r2SCAN+rVV10 run on (101)-oriented alpha-cristobalite SiO₂ with 4.9 Q3 Si-OH surface sites per nm², band of the torsion of OH bonded to Hf (one mode per cell) at the reacting site before the step Hf-O-H* + InMe3 → Hf-O-InMe2* + CH4 (earlier: HfCl4 binds at O-H and loses Cl as HCl, then H2O replaces the grafted group's Cl with OH, releasing HCl (three times)), 1.6 nm² cell (remark: less sure, as it couples to atoms that were held) finished: relative contribution of the named vibration to the band = 76 %
r2SCAN+rVV10 run on otherwise H-covered Si(110), band of the rock of GeH3 bonded to Si (mixed with the motion of the slab's own bonds; 2 modes per cell) at the reacting site after the step Ge2H6(g) → GeH3* + GeH3* (at two bonded surface atoms (bare Si and bare Ge)), 1.3 nm² cell (remark: the product may have lower forms) finished: relative contribution of the named vibration to the band = 72 %
r2SCAN+rVV10 run on β-Si₃N₄(0001) with 6.0 NH₂/nm² and 6.0 NH/nm², band of the bend of CH bonded to two C and Ru (mixed with the wag of CH2 bonded to two C; the 3rd highest in wavenumber of 7 such; 2 modes per cell) at the reacting site after the step Ru(chd)(CO)3 → Ru(chd)(CO)2* + CO (chd = 1,3-cyclohexadiene), 1.5 nm² cell (remark: the product may have lower forms) finished: relative contribution of the named vibration to the band = 65 %
r2SCAN+rVV10 run on (2×2)-O/Ru(0001), 0.25 ML in hcp hollow sites, band of the rock of CH3 bonded to Al (mixed with the rock of CH3 bonded to Al and Ru; the lower in wavenumber of 2 such; one mode per cell) at the reacting site after the step AlMe3 → AlMe2* + Me*, 1.0 nm² cell (remark: the product may have lower forms) finished: relative contribution of the named vibration to the band = 54 %
r2SCAN+rVV10 run on OH-terminated α-Al₂O₃(0001) with 15.3 bridging OH nm⁻², band of the rock of CH3 bonded to Si (the highest in wavenumber of 3 such; one mode per cell) at the reacting site after the step O-H* + O-SiMe2(NMe2)* → (O)2SiMe2* + HNMe2 (earlier: SiMe2(NMe2)2 binds at O-H and loses NMe2 as HNMe2), 1.4 nm² cell (remark: the product may have lower forms) finished: relative contribution of the named vibration to the band = 65 %
r2SCAN+rVV10 run on hydroxylated (1̄11)-oriented monoclinic HfO₂ surface with 2.3 × 10¹⁴ terminal and 2.3 × 10¹⁴ bridging OH per cm², band of the skeletal bend at Si bonded to C, two Cl and two O (one mode per cell) at the reacting site after the step O-H* + Si(nPr)Cl3 → O-Si(nPr)Cl2* + HCl, 1.3 nm² cell (remark: the product may have lower forms) finished: relative contribution of the named vibration to the band = 40 %
r2SCAN+rVV10 run on clean InAs(110), band of the rock of CH3 bonded to Si (mixed with the antisymmetric Si-C stretch of CH3 bonded to Si; the 2nd highest in wavenumber of 3 such; 2 modes per cell) at the reacting site after the step SiMe3(NMe2) → SiMe3* + NMe2*, 1.6 nm² cell (remark: the product may have lower forms) finished: relative contribution of the named vibration to the band = 46 %